Relaxed structures from a DFT study of Pd on Ge's site at the Lomer edge dislocation in Ge (Fd-3m)

They can include metastable forms and reference structures, such as a clean host or a free molecule. Learned potentials proposed many of the starting structures, and made any amorphous part.

The defect in the dipole's cell (Ge559Pd, charge +2), relaxed in r2SCAN:
560
Lattice="19.962 -20.1924 -2.0262 19.9653 20.1924 1.9898 0 0 16.0607" pbc="T T T"
Ge 20.049 -18.036 -0.022
Ge 18.161 -16.552 -0.026
Ge 22.153 -16.593 -0.028
Ge 20.499 -12.271 -0.024
Ge 24.507 -12.268 -0.026
Ge 16.598 -12.208 -0.019
Ge 12.66 -12.09 -0.013
Ge 14.664 -10.768 -0.017
Ge 18.571 -10.788 -0.02
Ge 22.507 -10.816 -0.025
Ge 26.573 -10.842 -0.026
Ge 8.651 -6.779 -0.006
Ge 12.646 -6.778 -0.012
Ge 16.528 -6.608 -0.017
Ge 20.408 -6.475 -0.021
Ge 24.443 -6.435 -0.024
Ge 28.572 -6.3 -0.026
Ge 32.669 -6.317 -0.029
Ge 10.647 -5.481 -0.011
Ge 6.781 -5.269 -0.009
Ge 14.513 -5.271 -0.012
Ge 18.363 -5.053 -0.017
Ge 22.352 -5.014 -0.02
Ge 34.82 -4.955 -0.031
Ge 26.417 -4.94 -0.024
Ge 30.636 -4.782 -0.028
Ge 9.404 -1.316 -0.013
Ge 11.896 -1.317 -0.008
Ge 5.646 -0.823 -0.006
Ge 15.652 -0.822 -0.012
Ge 1.613 -0.744 -0.002
Ge 19.686 -0.731 -0.015
Ge 27.797 -0.662 -0.033
Ge 37.496 -0.688 -0.035
Ge 33.387 -0.554 -0.031
Ge 23.79 -0.517 -0.008
Ge 25.008 2.206 1.868
Ge 28.81 2.564 1.947
Ge 26.777 3.835 1.939
Ge 19.679 -19.443 1.983
Ge 22.341 -15.158 1.981
Ge 18.36 -15.134 1.984
Ge 20.397 -13.699 1.982
Ge 24.429 -13.736 1.98
Ge 16.517 -13.581 1.987
Ge 10.645 -9.435 2
Ge 14.67 -9.427 1.991
Ge 18.574 -9.392 1.987
Ge 22.51 -9.361 1.982
Ge 26.577 -9.336 1.981
Ge 30.612 -9.333 1.98
Ge 8.627 -8.11 2
Ge 12.659 -8.111 1.996
Ge 16.597 -7.981 1.991
Ge 20.503 -7.907 1.986
Ge 24.51 -7.908 1.981
Ge 28.591 -7.821 1.98
Ge 10.651 -4.18 1.998
Ge 6.879 -3.908 2.001
Ge 14.425 -3.91 1.996
Ge 18.178 -3.634 1.988
Ge 22.184 -3.543 1.957
Ge 26.323 -3.475 1.985
Ge 34.958 -3.492 1.978
Ge 30.65 -3.271 1.999
Ge 8.879 -2.603 1.993
Ge 12.423 -2.606 2
Ge 5.198 -2.219 1.999
Ge 16.101 -2.219 1.995
Ge 20.053 -2.138 1.988
Ge 24.134 -2.054 1.97
Ge 37.149 -2.107 1.971
Ge 28.34 -2 1.956
Ge 32.986 -1.976 1.977
Ge 8.279 1.971 1.998
Ge 13.006 1.971 1.997
Ge 4.112 2.111 2.001
Ge 17.162 2.118 1.994
Ge 21.162 2.186 1.992
Ge 36.054 2.221 1.971
Ge 32.363 2.603 1.977
Ge 10.642 3.243 1.998
Ge 6.307 3.496 1.998
Ge 14.971 3.5 1.997
Ge 19.065 3.618 1.998
Ge 23.022 3.692 1.999
Ge 34.366 3.905 1.974
Ge 30.569 4.158 1.97
Ge 8.622 7.831 1.999
Ge 12.668 7.83 1.998
Ge 16.743 7.925 1.996
Ge 20.745 7.933 1.995
Ge 24.652 7.981 1.986
Ge 28.588 8.099 1.986
Ge 10.646 9.339 1.999
Ge 14.679 9.347 1.997
Ge 18.739 9.381 1.996
Ge 22.68 9.402 1.99
Ge 26.58 9.422 1.987
Ge 30.602 9.421 1.981
Ge 24.738 13.582 1.988
Ge 16.829 13.744 1.996
Ge 20.859 13.704 1.993
Ge 22.896 15.137 1.987
Ge 18.917 15.165 1.992
Ge 27.844 -0.576 3.949
Ge 25.605 0.823 3.923
Ge 20.051 -18.035 3.993
Ge 18.163 -16.55 3.99
Ge 22.154 -16.592 3.987
Ge 20.499 -12.27 3.991
Ge 24.506 -12.268 3.989
Ge 16.597 -12.209 3.996
Ge 12.657 -12.096 3.999
Ge 14.661 -10.771 3.996
Ge 18.57 -10.789 3.994
Ge 22.506 -10.815 3.989
Ge 26.573 -10.842 3.988
Ge 8.652 -6.78 4.009
Ge 12.646 -6.782 4.006
Ge 16.528 -6.609 3.998
Ge 20.415 -6.464 3.982
Ge 24.437 -6.439 3.987
Ge 28.57 -6.305 3.99
Ge 32.673 -6.322 3.995
Ge 10.648 -5.481 4.005
Ge 6.783 -5.269 4.006
Ge 14.513 -5.272 4.005
Ge 18.364 -5.049 3.997
Ge 22.362 -4.994 3.978
Ge 34.819 -4.954 3.985
Ge 26.412 -4.949 3.987
Ge 30.636 -4.795 3.994
Ge 9.403 -1.315 4.002
Ge 11.895 -1.316 4.007
Ge 5.644 -0.823 4.01
Ge 15.65 -0.822 4.002
Ge 1.611 -0.743 4.013
Ge 19.682 -0.737 3.998
Ge 23.726 -0.682 3.995
Ge 37.491 -0.686 3.979
Ge 33.382 -0.55 3.982
Ge 7.869 0.554 4.005
Ge 13.423 0.555 4.004
Ge 3.763 0.694 4.007
Ge 17.523 0.699 4
Ge 21.563 0.763 3.989
Ge 35.605 0.826 3.978
Ge 29.348 1.314 3.98
Ge 31.842 1.316 3.985
Ge 10.643 4.778 4.006
Ge 6.439 4.959 4.006
Ge 14.845 4.96 4.006
Ge 18.898 5.044 4.006
Ge 22.865 5.084 4.013
Ge 26.712 5.225 3.966
Ge 34.472 5.268 3.982
Ge 30.597 5.463 3.978
Ge 8.594 6.312 4.007
Ge 12.691 6.312 4.006
Ge 16.813 6.461 4.006
Ge 20.83 6.511 4.005
Ge 24.723 6.605 3.989
Ge 28.584 6.742 3.974
Ge 32.592 6.766 3.978
Ge 14.684 10.848 4.006
Ge 18.747 10.829 4.004
Ge 22.686 10.796 3.998
Ge 26.588 10.763 3.996
Ge 24.659 12.211 3.994
Ge 16.748 12.279 4.004
Ge 20.757 12.277 4
Ge 12.677 12.363 4.006
Ge 19.107 16.599 4.001
Ge 23.093 16.554 3.998
Ge 21.209 18.041 3.992
Ge 19.679 -19.442 5.998
Ge 22.341 -15.157 5.997
Ge 18.362 -15.133 6
Ge 20.398 -13.697 5.998
Ge 24.429 -13.735 5.996
Ge 16.521 -13.577 6.005
Ge 10.637 -9.451 6.014
Ge 14.668 -9.431 6.006
Ge 18.576 -9.387 5.998
Ge 22.508 -9.361 5.997
Ge 26.575 -9.337 5.997
Ge 30.611 -9.333 5.996
Ge 8.628 -8.112 6.015
Ge 12.653 -8.12 6.01
Ge 16.595 -7.981 6.006
Ge 20.506 -7.898 5.995
Ge 24.507 -7.908 5.997
Ge 28.588 -7.823 5.996
Ge 10.649 -4.179 6.013
Ge 6.878 -3.907 6.016
Ge 14.424 -3.908 6.01
Ge 18.175 -3.635 6.005
Ge 22.16 -3.583 5.999
Ge 26.277 -3.491 5.996
Ge 34.947 -3.488 5.991
Ge 30.612 -3.244 5.99
Ge 8.877 -2.602 6.009
Ge 12.421 -2.605 6.015
Ge 5.196 -2.219 6.015
Ge 16.099 -2.218 6.01
Ge 20.051 -2.144 6.006
Ge 24.083 -2.101 6.006
Ge 37.142 -2.104 5.986
Ge 28.241 -1.962 5.985
Ge 32.972 -1.966 5.99
Ge 8.28 1.971 6.014
Ge 13.012 1.97 6.012
Ge 4.112 2.112 6.016
Ge 17.177 2.113 6.009
Ge 21.194 2.158 6.003
Ge 25.144 2.222 5.974
Ge 36.057 2.222 5.987
Ge 28.825 2.597 5.992
Ge 32.375 2.602 5.994
Ge 10.645 3.242 6.014
Ge 6.307 3.496 6.013
Ge 14.98 3.497 6.013
Ge 19.091 3.605 6.009
Ge 23.07 3.645 6.001
Ge 26.822 3.9 5.997
Ge 34.374 3.91 5.99
Ge 30.597 4.174 5.993
Ge 8.622 7.831 6.015
Ge 12.668 7.829 6.014
Ge 16.744 7.924 6.014
Ge 20.748 7.929 6.012
Ge 24.657 7.977 6.001
Ge 28.579 8.079 5.989
Ge 10.646 9.339 6.014
Ge 14.68 9.347 6.014
Ge 18.741 9.379 6.013
Ge 22.683 9.398 6.003
Ge 26.583 9.419 6
Ge 30.595 9.408 5.989
Ge 24.739 13.582 6.004
Ge 16.829 13.746 6.012
Ge 20.86 13.704 6.009
Ge 22.897 15.137 6.003
Ge 18.918 15.165 6.007
Ge 20.051 -18.036 8.009
Ge 18.164 -16.551 8.006
Ge 22.154 -16.592 8.002
Ge 20.499 -12.269 8.007
Ge 24.506 -12.267 8.005
Ge 16.602 -12.203 8.013
Ge 12.659 -12.095 8.022
Ge 14.663 -10.768 8.016
Ge 18.576 -10.779 8.011
Ge 22.505 -10.813 8.006
Ge 26.572 -10.841 8.004
Ge 8.651 -6.78 8.023
Ge 12.644 -6.782 8.015
Ge 16.526 -6.609 8.014
Ge 20.404 -6.479 8.01
Ge 24.433 -6.443 8.007
Ge 28.563 -6.304 8.004
Ge 32.661 -6.307 8.001
Ge 10.646 -5.481 8.019
Ge 6.782 -5.269 8.02
Ge 14.511 -5.273 8.017
Ge 18.361 -5.051 8.015
Ge 22.346 -5.019 8.011
Ge 34.814 -4.95 7.999
Ge 26.406 -4.95 8.007
Ge 30.611 -4.771 8.002
Ge 9.404 -1.315 8.017
Ge 11.896 -1.316 8.023
Ge 5.644 -0.823 8.025
Ge 15.652 -0.822 8.017
Ge 1.611 -0.743 8.028
Ge 19.684 -0.741 8.016
Ge 23.726 -0.682 8.011
Ge 37.491 -0.686 7.995
Ge 27.834 -0.559 8.006
Ge 33.381 -0.551 7.999
Ge 7.869 0.553 8.021
Ge 13.425 0.555 8.02
Ge 3.763 0.693 8.022
Ge 17.527 0.697 8.017
Ge 21.567 0.757 8.015
Ge 25.608 0.821 8.011
Ge 35.606 0.827 7.993
Ge 29.355 1.316 8.004
Ge 31.849 1.318 8.004
Ge 10.645 4.778 8.021
Ge 6.44 4.959 8.022
Ge 14.85 4.958 8.02
Ge 18.909 5.035 8.016
Ge 22.888 5.06 8.012
Ge 26.73 5.263 8.011
Ge 34.477 5.27 8
Ge 30.605 5.472 8.005
Ge 8.595 6.312 8.022
Ge 12.694 6.31 8.021
Ge 16.821 6.454 8.018
Ge 20.848 6.495 8.015
Ge 24.724 6.61 8.012
Ge 28.602 6.763 8.009
Ge 32.6 6.772 7.999
Ge 14.685 10.846 8.023
Ge 18.747 10.831 8.018
Ge 22.69 10.792 8.013
Ge 26.59 10.759 8.011
Ge 24.661 12.209 8.008
Ge 16.748 12.28 8.018
Ge 20.76 12.275 8.014
Ge 12.678 12.361 8.025
Ge 19.102 16.601 8.015
Ge 23.091 16.555 8.013
Ge 21.206 18.042 8.007
Ge 19.68 -19.443 10.014
Ge 22.341 -15.158 10.012
Ge 18.361 -15.134 10.016
Ge 20.398 -13.698 10.013
Ge 24.429 -13.736 10.011
Ge 16.52 -13.577 10.018
Ge 10.646 -9.434 10.03
Ge 14.671 -9.426 10.023
Ge 18.579 -9.384 10.024
Ge 22.51 -9.36 10.016
Ge 26.575 -9.337 10.013
Ge 30.611 -9.334 10.009
Ge 8.627 -8.11 10.029
Ge 12.66 -8.11 10.025
Ge 16.598 -7.978 10.024
Ge 20.509 -7.897 10.026
Ge 24.508 -7.908 10.017
Ge 28.588 -7.822 10.012
Ge 10.65 -4.18 10.028
Ge 6.878 -3.908 10.03
Ge 14.424 -3.91 10.024
Ge 18.176 -3.635 10.022
Ge 22.162 -3.581 10.021
Ge 26.278 -3.49 10.017
Ge 34.948 -3.489 10.008
Ge 30.613 -3.244 10.014
Ge 8.877 -2.603 10.024
Ge 12.422 -2.606 10.03
Ge 5.196 -2.22 10.029
Ge 16.1 -2.219 10.025
Ge 20.052 -2.143 10.026
Ge 24.084 -2.098 10.021
Ge 37.143 -2.104 10.001
Ge 28.242 -1.961 10.026
Ge 32.973 -1.966 10.008
Ge 8.28 1.97 10.029
Ge 13.013 1.97 10.027
Ge 4.113 2.111 10.031
Ge 17.178 2.114 10.024
Ge 21.196 2.161 10.024
Ge 25.147 2.224 10.045
Ge 36.058 2.222 10.003
Ge 28.827 2.597 10.017
Ge 32.376 2.601 10.015
Ge 10.645 3.241 10.028
Ge 6.307 3.496 10.028
Ge 14.981 3.496 10.028
Ge 19.091 3.605 10.026
Ge 23.075 3.646 10.026
Ge 26.826 3.901 10.025
Ge 34.375 3.91 10.006
Ge 30.598 4.173 10.014
Ge 8.621 7.83 10.029
Ge 12.669 7.828 10.027
Ge 16.747 7.92 10.024
Ge 20.75 7.927 10.017
Ge 24.658 7.977 10.023
Ge 28.58 8.08 10.029
Ge 10.646 9.337 10.028
Ge 14.684 9.341 10.025
Ge 18.743 9.377 10.021
Ge 22.684 9.398 10.021
Ge 26.584 9.42 10.018
Ge 30.597 9.41 10.018
Ge 24.738 13.582 10.017
Ge 16.825 13.747 10.025
Ge 20.858 13.705 10.022
Ge 22.895 15.137 10.017
Ge 18.915 15.166 10.021
Ge 20.051 -18.036 12.024
Ge 18.163 -16.552 12.021
Ge 22.154 -16.593 12.017
Ge 20.5 -12.27 12.022
Ge 24.507 -12.268 12.02
Ge 16.599 -12.208 12.027
Ge 12.66 -12.09 12.035
Ge 14.664 -10.768 12.03
Ge 18.572 -10.788 12.027
Ge 22.507 -10.815 12.022
Ge 26.573 -10.842 12.02
Ge 8.652 -6.779 12.039
Ge 12.648 -6.777 12.033
Ge 16.531 -6.606 12.031
Ge 20.419 -6.46 12.039
Ge 24.439 -6.438 12.026
Ge 28.571 -6.305 12.019
Ge 32.675 -6.324 12.006
Ge 10.647 -5.481 12.035
Ge 6.782 -5.269 12.036
Ge 14.515 -5.27 12.034
Ge 18.366 -5.049 12.033
Ge 22.366 -4.99 12.045
Ge 34.82 -4.955 12.013
Ge 26.412 -4.948 12.026
Ge 30.638 -4.797 12.009
Ge 9.404 -1.316 12.033
Ge 11.896 -1.316 12.037
Ge 5.645 -0.823 12.039
Ge 15.652 -0.822 12.032
Ge 1.612 -0.744 12.043
Ge 19.686 -0.734 12.033
Ge 23.732 -0.673 12.028
Ge 37.493 -0.687 12.011
Ge 33.384 -0.55 12.017
Ge 7.87 0.553 12.035
Ge 13.424 0.555 12.035
Ge 3.764 0.693 12.037
Ge 17.525 0.699 12.034
Ge 21.567 0.766 12.04
Ge 35.607 0.826 12.009
Ge 29.352 1.313 12.028
Ge 31.846 1.317 12.023
Ge 10.644 4.777 12.036
Ge 6.439 4.959 12.037
Ge 14.846 4.959 12.034
Ge 18.9 5.044 12.029
Ge 22.87 5.081 12.015
Ge 34.475 5.27 12.015
Ge 30.6 5.463 12.03
Ge 8.594 6.311 12.037
Ge 12.692 6.31 12.035
Ge 16.815 6.458 12.032
Ge 20.835 6.508 12.026
Ge 24.727 6.605 12.034
Ge 28.589 6.744 12.042
Ge 32.595 6.768 12.019
Ge 14.686 10.845 12.029
Ge 18.747 10.829 12.029
Ge 22.686 10.797 12.027
Ge 26.588 10.763 12.026
Ge 24.659 12.211 12.022
Ge 16.748 12.278 12.03
Ge 20.757 12.277 12.027
Ge 12.679 12.359 12.028
Ge 19.103 16.6 12.03
Ge 23.091 16.554 12.027
Ge 21.206 18.042 12.022
Ge 27.847 -0.574 12.062
Ge 25.612 0.832 12.101
Ge 26.716 5.228 12.054
Ge 19.682 -19.443 14.029
Ge 22.341 -15.158 14.027
Ge 18.361 -15.134 14.03
Ge 20.398 -13.7 14.028
Ge 24.429 -13.736 14.026
Ge 16.518 -13.581 14.034
Ge 10.645 -9.434 14.045
Ge 14.67 -9.426 14.037
Ge 18.575 -9.391 14.033
Ge 22.511 -9.361 14.03
Ge 26.577 -9.336 14.028
Ge 30.612 -9.333 14.025
Ge 8.626 -8.109 14.045
Ge 12.658 -8.11 14.04
Ge 16.597 -7.981 14.038
Ge 20.504 -7.907 14.035
Ge 24.51 -7.908 14.032
Ge 28.591 -7.821 14.028
Ge 10.651 -4.179 14.043
Ge 6.879 -3.908 14.046
Ge 14.427 -3.907 14.041
Ge 18.182 -3.631 14.039
Ge 26.327 -3.472 14.028
Ge 34.959 -3.493 14.022
Ge 30.655 -3.274 14.004
Ge 8.878 -2.603 14.039
Ge 12.423 -2.606 14.045
Ge 5.197 -2.22 14.045
Ge 16.103 -2.217 14.042
Ge 20.056 -2.136 14.043
Ge 37.149 -2.107 14.016
Ge 28.348 -2.004 14.049
Ge 32.989 -1.976 14.021
Ge 8.279 1.97 14.044
Ge 13.008 1.97 14.042
Ge 4.113 2.111 14.046
Ge 17.166 2.118 14.039
Ge 21.172 2.19 14.036
Ge 36.056 2.221 14.019
Ge 32.37 2.602 14.033
Ge 10.643 3.241 14.043
Ge 6.307 3.496 14.043
Ge 14.973 3.499 14.043
Ge 19.07 3.617 14.037
Ge 23.045 3.683 14.028
Ge 34.371 3.908 14.02
Ge 30.578 4.16 14.037
Ge 8.622 7.831 14.044
Ge 12.667 7.829 14.042
Ge 16.743 7.925 14.039
Ge 20.745 7.933 14.034
Ge 24.652 7.982 14.039
Ge 28.588 8.099 14.034
Ge 10.646 9.338 14.043
Ge 14.679 9.347 14.04
Ge 18.739 9.381 14.037
Ge 22.68 9.402 14.033
Ge 26.58 9.423 14.032
Ge 30.603 9.421 14.025
Ge 24.738 13.582 14.032
Ge 16.829 13.744 14.039
Ge 20.859 13.704 14.037
Ge 22.896 15.137 14.032
Ge 18.917 15.165 14.036
Ge 22.192 -3.535 14.066
Ge 24.141 -2.041 14.058
Ge 28.819 2.567 14.058
Ge 26.793 3.844 14.081
Ge 25.041 2.206 14.163
Ge 13.422 0.556 16.05
Ge 17.522 0.705 16.048
Ge 21.554 0.793 16.045
Ge 35.611 0.822 16.024
Ge 29.341 1.214 16.033
Ge 31.843 1.305 16.035
Ge 14.843 4.961 16.049
Ge 18.896 5.047 16.046
Ge 22.854 5.087 16.041
Ge 26.733 5.267 16.042
Ge 34.474 5.268 16.029
Ge 30.602 5.473 16.035
Ge 16.811 6.461 16.049
Ge 20.828 6.517 16.045
Ge 24.718 6.607 16.042
Ge 28.601 6.77 16.04
Ge 32.598 6.77 16.03
Ge 14.684 10.848 16.048
Ge 18.746 10.829 16.047
Ge 22.685 10.796 16.043
Ge 26.588 10.763 16.042
Ge 24.658 12.211 16.038
Ge 16.748 12.279 16.047
Ge 20.756 12.277 16.044
Ge 12.677 12.363 16.049
Ge 19.107 16.598 16.046
Ge 23.093 16.554 16.043
Ge 21.208 18.041 16.038
Ge 7.87 0.553 16.051
Ge 3.765 0.693 16.052
Pd 25.755 0.83 16.06
Ge 10.643 4.778 16.051
Ge 6.439 4.959 16.052
Ge 8.594 6.312 16.052
Ge 12.69 6.312 16.051
